{"formula": "calcium magnesium antimonide Ca2MgSb2", "sg": "P2_1/c", "xc": "r2SCAN+rVV10", "mean Bader charge (Ca) [e]": 1.42, "mean Bader charge (Mg) [e]": 1.53, "mean Bader charge (Sb) [e]": -2.18}
{"formula": "Sr2(AsO4)Br", "sg": "Pbcm", "xc": "r2SCAN", "mean Bader charge (Sr) [e]": 1.66, "mean Bader charge (As) [e]": 2.78, "mean Bader charge (O) [e]": -1.33, "mean Bader charge (Br) [e]": -0.80}
{"formula": "Sr2LaAu6 intermetallic", "sg": "P6/mmm", "xc": "r2SCAN", "mean Bader charge (Sr) [e]": 1.46, "mean Bader charge (La) [e]": 1.70, "mean Bader charge (Au) [e]": -0.77}
{"formula": "NaPaBrCl4", "sg": "C2/m", "xc": "r2SCAN+rVV10", "mean Bader charge (Na) [e]": 0.89, "mean Bader charge (Pa) [e]": 2.45, "mean Bader charge (Br) [e]": -0.59, "mean Bader charge (Cl) [e]": -0.69}
{"formula": "TlCaLaCl6", "sg": "P-31c", "xc": "r2SCAN+rVV10", "mean Bader charge (Tl) [e]": 0.79, "mean Bader charge (Ca) [e]": 1.60, "mean Bader charge (La) [e]": 2.12, "mean Bader charge (Cl) [e]": -0.75}
{"formula": "tungsten fluoride WF5", "sg": "C2/c", "xc": "r2SCAN+U+rVV10", "mean Bader charge (W) [e]": 3.18, "mean Bader charge (F) [e]": -0.64}
{"formula": "LaMn2Al2C", "sg": "P4/mmm", "xc": "r2SCAN", "mean Bader charge (La) [e]": 1.34, "mean Bader charge (Mn) [e]": -0.01, "mean Bader charge (Al) [e]": 0.05, "mean Bader charge (C) [e]": -1.42}
{"formula": "Cs2Sb4O11", "sg": "C2/m", "xc": "r2SCAN", "mean Bader charge (Cs) [e]": 0.90, "mean Bader charge (Sb) [e]": 3.07, "mean Bader charge (O) [e]": -1.28}
{"formula": "Pu2TeF4", "sg": "R-3m", "xc": "r2SCAN+U", "mean Bader charge (Pu) [e]": 2.18, "mean Bader charge (Te) [e]": -1.15, "mean Bader charge (F) [e]": -0.80}
{"formula": "barium hafnium titanium oxide Ba2HfTiO6", "sg": "Fm-3m", "xc": "r2SCAN", "mean Bader charge (Ba) [e]": 1.57, "mean Bader charge (Hf) [e]": 2.65, "mean Bader charge (Ti) [e]": 2.35, "mean Bader charge (O) [e]": -1.36}
{"formula": "LaAg6Ga2 intermetallic", "sg": "P4/mmm", "xc": "r2SCAN", "mean Bader charge (La) [e]": 1.55, "mean Bader charge (Ag) [e]": -0.18, "mean Bader charge (Ga) [e]": -0.22}
{"formula": "strontium zinc germanide SrZn2Ge2", "sg": "I4/mmm", "xc": "r2SCAN", "mean Bader charge (Sr) [e]": 1.39, "mean Bader charge (Zn) [e]": -0.14, "mean Bader charge (Ge) [e]": -0.56}
{"formula": "YPdCu intermetallic", "sg": "C2/m", "xc": "r2SCAN", "mean Bader charge (Y) [e]": 1.72, "mean Bader charge (Pd) [e]": -1.18, "mean Bader charge (Cu) [e]": -0.54}
{"formula": "V2CSe", "sg": "P6_3/mmc", "xc": "r2SCAN", "mean Bader charge (V) [e]": 1.38, "mean Bader charge (C) [e]": -1.78, "mean Bader charge (Se) [e]": -0.98}
{"formula": "MnZnGa2 intermetallic", "sg": "P4/mmm", "xc": "r2SCAN", "mean Bader charge (Mn) [e]": 0.49, "mean Bader charge (Zn) [e]": -0.05, "mean Bader charge (Ga) [e]": -0.22}
{"formula": "Y2Mg3Fe2 intermetallic", "sg": "Cmmm", "xc": "r2SCAN", "mean Bader charge (Y) [e]": 1.39, "mean Bader charge (Mg) [e]": 0.09, "mean Bader charge (Fe) [e]": -1.53}